Simulation summary

formula, symmetry, case, functional, remark, result
triclinic K₈Ag₈Bi₇GaCl₄₀, No. 2, (1 0 -1) face, DFT (r2SCAN), -, surface energy 0.14 J/m²
rhombohedral Ti₁₂Ga₈N₃, No. 155, non-spin-polarized, DFT (r2SCAN), -, volume 13.9 Å³ per atom
kanonaite (MnAlSiO₅), -, -, DFT (r2SCAN), -, shear modulus 75 GPa; Young's modulus 190 GPa
In(OH)3, R-3, -, "the study of doping limits (r2SCAN, against HSE06's band edges)", -, p-type doping limit above the valence-band top 1.81 eV
Y4ZrN5, I4/m, -, DFT (r2SCAN), -, elongation of the equilibrium shape 1; flatness of the equilibrium shape 1.035; mean surface energy of the equilibrium shape 1.21 J/m²; formation energy of a 5 nm particle -1.809 eV per atom; sphericity of the equilibrium shape 0.81
triclinic AlSb₂Te₂Cl₄, No. 2, -, r2SCAN+rVV10, -, volume 30.6 Å³ per atom
rhombohedral Sc₃SbTe₂, No. 166, (01-12) face, DFT (r2SCAN), "on (01−12), next to Sc", barrier to splitting gaseous H2 in r2SCAN 0.026 eV; barrier to splitting adsorbed H2 in r2SCAN 0.24 eV; transition-state energy for splitting H2 in r2SCAN 0.03 eV; energy of H2's fragments side by side in r2SCAN -0.33 eV
cubic MnPt₇, No. 225, (3 3 1) face, r2SCAN+rVV10, -, surface energy 2.41 J/m²